Calculated properties

LAK on r2SCAN geometries gives interstitial H (charge 0; as H on metal; nearest metals In at 2.1 Å, In at 2.7 Å, In at 2.8 Å, Zn at 3.0 Å and In at 3.4 Å) in InGaZnO4 in a low-density amorphous state at 5.53 g/cm³ (remark: not checked against measurements; a learned potential made the glass; this form is never the stable one in HSE06) an In, Ga and H hyperfine-induced ESR width (SD of the full spectrum about its centre) of 33.7 mT, a residual In, Ga and H hyperfine-induced ESR width without the dominant nucleus (SD of the full spectrum about its centre) of 22.1 mT and a spin participation number divided by the number of atoms in the cell (N ≈ 170) of 0.018.